Formula & Space group & Theory & Remark & Energy of formation [eV/atom] \\
\hline
tetragonal copper rhenium oxide (CuReO$_{4}$) & I$\bar{4}$ & AM05 & doubtful: it includes the strain energy of another functional's geometry & -1.3 \\
Zr2TiTe6 & R-3 & SevenNet-0 (machine-learned potential) & doubtful: it includes the strain energy of another functional's geometry & -0.8 \\
Co10TiAl & Imm2 & GAM & doubtful & 0.0 \\
orthorhombic Hg$_{4}$BeS$_{4}$Te & Imm2 & PET-MAD-S 1.6 (machine-learned potential) & - & -0.3 \\
cubic BAsO$_{4}$ & F$\bar{4}$3m & r²SCAN & - & -1.6 \\
monoclinic Pb$_{6}$SSe$_{5}$ & C2/m & DFT-LDA & doubtful: it includes the strain energy of another functional's geometry & -0.5 \\
monoclinic Bi$_{4}$SeS$_{3}$Te$_{2}$ & Pm & SevenNet-l3i5+D3(BJ) (machine-learned potential) & - & -0.3 \\
monoclinic magnesium cadmium beryllium sulfide (MgCd$_{2}$BeS$_{4}$) & Pm & r²SCAN & - & -1.1 \\
tetragonal Ru-Zn-Ga compound RuZnGa$_{2}$ & P4/mmm & HSE & doubtful: it includes the strain energy of another functional's geometry & -0.1 \\
Hf2SnS4Se2 & Cm & HSE06+D3(BJ) & - & -1.3 \\
TaNi6Zn & P-6m2 & GGA-PBEsol & - & -0.2 \\
monoclinic BaNbP$_{2}$O$_{8}$ & C2/m & SevenNet-0 (machine-learned potential) & - & -2.6 \\
tetragonal yttrium niobium silicide (YNbSi) & P4/nmm & r²SCAN & - & -0.7 \\
cubic Li-Pt-In compound LiPtIn$_{2}$ & Fm$\bar{3}$m & DFT-LDA & - & -0.6 \\
monoclinic silver aluminum gallium selenide (Ag$_{3}$Al$_{2}$GaSe$_{6}$) & C2 & GGA-PBEsol & - & -0.5 \\
monoclinic Sr-Mg-Al compound Sr$_{2}$MgAl$_{3}$ & Cm & r²SCAN+SOC & doubtful: it includes the strain energy of another functional's geometry & -0.2 \\
Li2CdSnTe4 & I-42m & PET-OMat-S (machine-learned potential) & - & -0.6 \\
orthorhombic Ca-Mg-Ag-Au compound Ca$_{6}$Mg$_{3}$Ag$_{2}$Au & Cmmm & GGA-PBEsol & - & -0.3 \\
rhombohedral scandium telluride (Sc$_{2}$Te$_{3}$) & R$\bar{3}$c & GGA-PBEsol & - & -1.2 \\
cubic Hf-Ga compound HfGa$_{7}$ & Fm$\bar{3}$m & r²SCAN & - & -0.1 \\
SrZnInGa2 & Imm2 & GGA-PBEsol & - & -0.4 \\
tetragonal rubidium copper fluoride (Rb$_{2}$CuF$_{5}$) & P4/mmm & HSE & not the ground state & -2.3 \\
hexagonal tungsten molybdenum tantalum carbide (WMoTaC$_{3}$) & P$\bar{6}$ & GGA-PBEsol & - & -0.2 \\
tetragonal copper mercury scandium selenide (CuHg$_{2}$ScSe$_{4}$) & I$\bar{4}$ & SevenNet-l3i5 (machine-learned potential) & - & -0.6 \\
cubic Cr-Pb compound CrPb$_{4}$ & Im$\bar{3}$m & HSE & not the ground state & 0.2 \\
rhombohedral cadmium zinc telluride (CdZn$_{6}$Te$_{7}$) & R3m & r²SCAN & - & -0.6 \\
Al4PNSb2 & P-4m2 & DFT-LDA & - & -0.3 \\
rhombohedral NaCs$_{4}$NBr$_{2}$ & R$\bar{3}$m & vdW-DF-C09 & doubtful: it includes the strain energy of another functional's geometry & -0.9 \\
MgCdCu2 & Fm-3m & GGA-PBEsol & - & 0.0 \\
monoclinic Cd$_{2}$HgSe$_{2}$S & Cm & PET-OMAD-S (machine-learned potential) & - & -0.5 \\
Ba2GaAl & R3m & HSE & - & -0.4 \\
LuZnAsO & R-3m & MACE-MPA-0 (machine-learned potential) & - & -1.9 \\